At the r²SCAN+rVV10 level, TaTiW (space group P3m1) shows a mean density of states in a window of roughly ±0.4 eV centred on E<sub>F</sub> of 1.052 states/eV per atom.
According to HSE06, Ta2NbWSi8 (space group P2/m) has a mean density of states in a window of roughly ±0.4 eV centred on E<sub>F</sub> of 0.192 states/eV per atom.
According to PBEsol, In at the Ag position in AgCu<sub>7</sub> (space group Cmmm) (1/4 substitution) has a mean density of states in a window of roughly ±0.4 eV centred on E<sub>F</sub> of 0.301 states/eV per atom.
At the r²SCAN-L level, Nb<sub>3</sub>Ta<sub>4</sub>V (space group P4/mmm) shows a mean density of states in a window of roughly ±0.4 eV centred on E<sub>F</sub> of 1.445 states/eV per atom.
At the PBEsol level, ScW<sub>5</sub> (space group C2/m) shows a mean density of states in a window of roughly ±0.4 eV centred on E<sub>F</sub> of 0.691 states/eV per atom.
At the PBEsol level, Zr2S (space group P63/mmc) shows a mean density of states in a window of roughly ±0.4 eV centred on E<sub>F</sub> of 0.604 states/eV per atom.
At the PBEsol level, CuFe<sub>5</sub>Ni<sub>6</sub> (space group Cmmm) shows a mean density of states in a window of roughly ±0.4 eV centred on E<sub>F</sub> of 0.850 states/eV per atom, a spin polarization near the Fermi level of -39.43 % and a highest spin magnetic moment among all atomic sites of 2.639 Bohr magnetons.
According to r²SCAN+D3(BJ)-ATM, neutral O in an interstitial position in NbTiV (space group P4/nmm) (24-atom supercell) has a mean density of states in a window of roughly ±0.4 eV centred on E<sub>F</sub> of 1.246 states/eV per atom.
At the HSE06 level, Ti at the Si position in Si<sub>2</sub>Y (space group P6/mmm) (1/24 substitution) shows a mean density of states in a window of roughly ±0.4 eV centred on E<sub>F</sub> of 0.434 states/eV per atom.
At the r²SCAN+SOC level, MgSc<sub>2</sub>Zr (space group P4/mmm) shows a mean density of states in a window of roughly ±0.4 eV centred on E<sub>F</sub> of 1.009 states/eV per atom.
According to HSE06, Y6GaSn2 (space group P-62m) has a mean density of states in a window of roughly ±0.4 eV centred on E<sub>F</sub> of 0.969 states/eV per atom.
According to r²SCAN+SOC, a neutral Ru monovacancy (site 2 of 2) in PdRu<sub>3</sub>Si<sub>3</sub>Zr<sub>2</sub> (space group Amm2) (36-atom supercell) has a mean density of states in a window of roughly ±0.4 eV centred on E<sub>F</sub> of 0.489 states/eV per atom.
According to PBEsol, Sn substituting for Sb (5-fold site) in CuTi2Sb3 (space group P-4m2) (1 in 12) has a mean density of states in a window of roughly ±0.4 eV centred on E<sub>F</sub> of 0.746 states/eV per atom.
At the r2SCAN level, C at the B position in B<sub>2</sub>BaO<sub>6</sub>Sc (space group R-3) (1/8 substitution) shows a mean density of states in a window of roughly ±0.4 eV centred on E<sub>F</sub> of 0.375 states/eV per atom.
At the HSE06 level, a Be substitutional (12-fold site) in A15 Cr (1/32 substitution) shows a mean density of states in a window of roughly ±0.4 eV centred on E<sub>F</sub> of 0.463 states/eV per atom.
At the TM level, a neutral Pd monovacancy (site 5 of 5) in InPd<sub>14</sub>Zr (space group P4/mmm) (32-atom supercell) shows a mean density of states in a window of roughly ±0.4 eV centred on E<sub>F</sub> of 1.020 states/eV per atom.
At the r2SCAN level, a neutral In antisite on the Ti site in InTi<sub>3</sub> (space group Pm-3n) (32-atom supercell) shows a mean density of states in a window of roughly ±0.4 eV centred on E<sub>F</sub> of 1.261 states/eV per atom.
According to MS-PBEl, a neutral Al vacancy (next to 5 Ni and 3 Ru) in RuNi2Al3 (space group P-3m1) (36-atom cell) has a mean density of states in a window of roughly ±0.4 eV centred on E<sub>F</sub> of 0.478 states/eV per atom.
At the LDA level, a neutral Ge antisite on the Se site (next to 3 In and 1 Sn) in GeIn<sub>4</sub>Se<sub>8</sub>Sn (space group R3m) (28-atom supercell) shows a mean density of states in a window of roughly ±0.4 eV centred on E<sub>F</sub> of 0.210 states/eV per atom.
At the PBEsol level, a neutral W vacancy (site 2 of 4) in TiVW4N6 (space group Pm) (24-atom cell) shows a mean density of states in a window of roughly ±0.4 eV centred on E<sub>F</sub> of 0.215 states/eV per atom.
At the WC+SOC level, AlC<sub>3</sub>Nb<sub>4</sub> MAX phase shows a mean density of states in a window of roughly ±0.4 eV centred on E<sub>F</sub> of 0.320 states/eV per atom.
According to HSE06, S at the O position in Hf<sub>3</sub>OZr (space group Pm-3m) (1/8 substitution) has a mean density of states in a window of roughly ±0.4 eV centred on E<sub>F</sub> of 0.523 states/eV per atom.
At the r2SCAN level, Mo at the Zr position in N<sub>3</sub>Sc<sub>2</sub>Zr (space group P-3m1) (1/4 substitution) shows a mean density of states in a window of roughly ±0.4 eV centred on E<sub>F</sub> of 0.217 states/eV per atom.
According to HSE06, a neutral Sc monovacancy in ScY<sub>2</sub>Zn (space group P4mm) (32-atom supercell) has a mean density of states in a window of roughly ±0.4 eV centred on E<sub>F</sub> of 0.955 states/eV per atom.